Q: What does vdW-DF-C09 give for CaMgSi in P-6m2, no. 187?
A: The density of states N(E) averaged over approximately E<sub>F</sub> ± 0.2 eV is 0.479 states/eV per atom and the mean Fermi velocity ⟨v<sub>F</sub>⟩ is 5.958 10⁵ m/s.

Task: estimate the DFT (LDA) result for a slab model of the (110) surface of PtGa (t ≈ 10 Å, outermost Ga atoms replaced with Ge).
Answer: density of states N(E) averaged over approximately E<sub>F</sub> ± 0.2 eV 0.392 states/eV per atom

Q: What does PW91 give for CoCu(11-20) in P-6m2, no. 187 (6.1 Å thick)?
A: The density of states N(E) averaged over approximately E<sub>F</sub> ± 0.2 eV is 1.095 states/eV per atom and the largest single-site spin moment (m<sub>max</sub>) is 1.920 Bohr magnetons.

Q: What does DFT-PBEsol give for CoB(010) in Cmcm, no. 63 (3.6 Å thick)?
A: The density of states N(E) averaged over approximately E<sub>F</sub> ± 0.2 eV is 0.952 states/eV per atom.

Q: What does r²SCAN+D3(BJ) give for AlCu(100) in C2/m, no. 12 (3.8 Å thick)?
A: The density of states N(E) averaged over approximately E<sub>F</sub> ± 0.2 eV is 0.496 states/eV per atom.

Q: What does DFT (r2SCAN) give for NbIrSi(001) in Pnma, no. 62 (14.5 Å thick)?
A: The density of states N(E) averaged over approximately E<sub>F</sub> ± 0.2 eV is 0.572 states/eV per atom.

Task: estimate the vdW-DF result for delta-TiN(110) (8.9 Å thick).
Answer: density of states N(E) averaged over approximately E<sub>F</sub> ± 0.2 eV 0.398 states/eV per atom

Q: What does DFT-PBEsol give for OsCoSb<sub>4</sub> in P2/m, no. 10 (remark: doubtful)?
A: The density of states N(E) averaged over approximately E<sub>F</sub> ± 0.2 eV is 0.180 states/eV per atom.

Q: What does DFT-PBEsol give for a slab model of the (100) surface of W<sub>2</sub>MoSi<sub>6</sub> (~12 Å slab cut parallel to {112} of the tetragonal parent structure, with As occupying the outermost Si sites)?
A: The density of states N(E) averaged over approximately E<sub>F</sub> ± 0.2 eV is 0.424 states/eV per atom.

Q: What does DFT-PBEsol give for a slab model of the (001) surface of RuCoSi<sub>2</sub> (t ≈ 9 Å, outermost Ru atoms replaced with Pt)?
A: The density of states N(E) averaged over approximately E<sub>F</sub> ± 0.2 eV is 0.656 states/eV per atom.

Task: estimate the r²SCAN+rVV10 result for alpha-GdC<sub>2</sub>(110) (5.2 Å thick) (remark: not the ground state).
Answer: density of states N(E) averaged over approximately E<sub>F</sub> ± 0.2 eV 0.272 states/eV per atom, near-E<sub>F</sub> spin polarization 2.46 % and largest single-site spin moment (m<sub>max</sub>) 6.772 Bohr magnetons

Q: What does DFT (r2SCAN) give for Li<sub>2</sub>AuGa in F-43m, no. 216?
A: The density of states N(E) averaged over approximately E<sub>F</sub> ± 0.2 eV is 0.281 states/eV per atom and the mean Fermi velocity ⟨v<sub>F</sub>⟩ is 10.88 10⁵ m/s.

Q: What does DFT-PBEsol give for a slab model of the (11-20) surface of ordered Hf<sub>0.5</sub>Zr<sub>0.5</sub> (t ≈ 10 Å, outermost Hf atoms replaced with Ga)?
A: The density of states N(E) averaged over approximately E<sub>F</sub> ± 0.2 eV is 1.272 states/eV per atom.

Task: estimate the optB88-vdW result for an atomically thin sheet of 3R-NbS<sub>2</sub> (5L).
Answer: density of states N(E) averaged over approximately E<sub>F</sub> ± 0.2 eV 0.970 states/eV per atom

Q: What does DFT (r2SCAN) give for CaSb<sub>2</sub>(100) in Cmcm, no. 63 (6.8 Å thick)?
A: The density of states N(E) averaged over approximately E<sub>F</sub> ± 0.2 eV is 0.493 states/eV per atom.

Task: estimate the DFT (LDA) result for an atomically thin sheet of ordered Hf<sub>0.5</sub>Ti<sub>0.5</sub>SSe in Pm, no. 6 (1L) (remark: doubtful).
Answer: density of states N(E) averaged over approximately E<sub>F</sub> ± 0.2 eV 0.143 states/eV per atom

Task: estimate the DFT (r2SCAN) result for TiMoNi<sub>4</sub> in C2/m, no. 12.
Answer: density of states N(E) averaged over approximately E<sub>F</sub> ± 0.2 eV 0.623 states/eV per atom

Task: estimate the DFT-PBE result for a slab model of the (100) surface of Fe<sub>2</sub>Co<sub>5</sub> (thickness ≈ 8 Å, indexed as {310} in the underlying cubic cell).
Answer: density of states N(E) averaged over approximately E<sub>F</sub> ± 0.2 eV 1.193 states/eV per atom, near-E<sub>F</sub> spin polarization -72.70 % and largest single-site spin moment (m<sub>max</sub>) 2.920 Bohr magnetons

Task: estimate the RPBE result for ordered Ta<sub>0.5</sub>Nb<sub>0.5</sub>C(11-20) in P-6m2, no. 187 (9.2 Å thick).
Answer: density of states N(E) averaged over approximately E<sub>F</sub> ± 0.2 eV 0.343 states/eV per atom

Task: estimate the DFT (r2SCAN) result for an atomically thin sheet of 6R-TaS<sub>2</sub> in R3m, no. 160 (3L).
Answer: density of states N(E) averaged over approximately E<sub>F</sub> ± 0.2 eV 0.515 states/eV per atom

Task: estimate the DFT-PBE result for an atomically thin sheet of Bi2Te3-type In<sub>2</sub>Te<sub>3</sub> (1L).
Answer: density of states N(E) averaged over approximately E<sub>F</sub> ± 0.2 eV 0.397 states/eV per atom

Task: estimate the DFT-PBE result for Heusler MnNi<sub>2</sub>Sb(110) in Fm-3m, no. 225 (8.4 Å thick).
Answer: density of states N(E) averaged over approximately E<sub>F</sub> ± 0.2 eV 0.634 states/eV per atom, near-E<sub>F</sub> spin polarization -9.04 % and largest single-site spin moment (m<sub>max</sub>) 3.834 Bohr magnetons

Q: What does DFT (LDA) give for RhCuAl<sub>2</sub> in P4/mmm, no. 123?
A: The density of states N(E) averaged over approximately E<sub>F</sub> ± 0.2 eV is 0.296 states/eV per atom and the mean Fermi velocity ⟨v<sub>F</sub>⟩ is 7.195 10⁵ m/s.

Task: estimate the PBE+D3(BJ) result for InGaSbBi(11-20) in R3m, no. 160 (6.8 Å thick).
Answer: density of states N(E) averaged over approximately E<sub>F</sub> ± 0.2 eV 0.104 states/eV per atom